First-principles data

C on Si's site next to Mg on Si's site in 4H-SiC (P63mc) (4H polytype, charge 0, spin 1, on the hexagonal site of Si and the quasi-cubic site of Si, about C1 symmetry, nucleus: Si with 4 C at 1.85 to 1.88 Å, 1.85 Å from the atom with the most spin) was studied in DD-PBE0 on HSE06 geometries (remark: the ground state is unsure; the isotropic part lacks core polarization), where its isotropic part of the ²⁹Si hyperfine tensor equals 25.3 MHz and its anisotropic ²⁹Si hyperfine constant b (A∥ = a + 2b) equals 0.42 MHz.
Interstitial Be in diamond cubic Si (Fd-3m) (charge +1, spin 1/2, about D3d symmetry, nucleus: Si with 1 Be at 2.30 Å and 4 Si at 2.35 to 2.43 Å, 2.3 Å from the atom with the most spin, mean of 6 alike) was studied in DFT-HSE06 (remark: the isotropic part lacks core polarization), where its isotropic part of the ²⁹Si hyperfine tensor equals 7.93 MHz and its anisotropic ²⁹Si hyperfine constant b (A∥ = a + 2b) equals -1.37 MHz.
Within DFT-HSE06, a vanadium atom occupying a silicon lattice site in sinoite (disilicon dinitride oxide) (charge -2, spin 3/2, about C1 symmetry, nucleus: Si with 1 O at 1.64 Å and 3 N at 1.65 to 1.75 Å, 3.06 Å from the atom with the most spin) (remark: the isotropic part lacks core polarization) is found to have an isotropic part of the ²⁹Si hyperfine tensor of -8.05 MHz and an anisotropic ²⁹Si hyperfine constant b (A∥ = a + 2b) of -0.53 MHz.
Within PBEsol on HSE06 geometries, Hf on Si's site next to Sn on Si's site in α-quartz SiO2 (P3221) (charge +1, spin 1/2, about C1 symmetry, nucleus: Si with 4 O at 1.60 to 1.62 Å, 4.67 Å from the atom with the most spin) (remark: the isotropic part lacks core polarization) is found to have an isotropic part of the ²⁹Si hyperfine tensor of 0.97 MHz and an anisotropic ²⁹Si hyperfine constant b (A∥ = a + 2b) of -0.10 MHz.